CaPt3Si2 (space group P6/mmm)
functional: HSE06
remark: doubtful: it includes the strain energy of another functional's geometry
formation energy: -0.98 eV/atom

NaCl-type SrO
functional: MS2
theoretical minimum direct band gap: 3.683 eV
observed: smallest direct gap = 5.79 eV (NaCl type, single crystal, 2 K, direct gap at X point)

Ge$_{3}$Si (space group P2$_{1}$/m), +2% biaxial strain in the (001) plane
functional: GFN1-xTB (tight binding)
strain energy: 8.042 meV per atom
average of the two in-plane principal stresses (tension taken as positive): 2.635 GPa

TiZrHf$_{6}$As$_{2}$ (space group P4/mmm)
functional: PBEsol
formation energy: 0.14 eV/atom

AlIn$_{6}$Sb$_{7}$ (space group R3)
functional: vdW-DF3-opt1
formation energy: -0.09 eV/atom

AlCu$_{3}$Ir$_{4}$ (space group I4/mmm)
functional: PET-OMAD-S (machine-learned potential)
remark: without LO-TO splitting
maximum zone-center phonon frequency (no LO-TO splitting): 354 1/cm

Pt$_{4}$VSi$_{5}$ (space group P3m1)
functional: HSE06
theoretical bandgap energy: 0.00 eV

Cu2Mn2TeO6 (space group C2/m)
functional: PET-OMat-S (machine-learned potential)
remark: not the ground state
G$_{H}$: 26.96 GPa
modulus of elasticity (Hill average): 72.49 GPa
Poisson's ratio (Voigt–Reuss–Hill average): 0.344
polycrystalline longitudinal sound velocity: 4.870 km s⁻¹
transverse sound velocity v$_{t}$ of the polycrystalline aggregate: 2.373 km s⁻¹
Debye temperature derived from elastic moduli: 325.3 K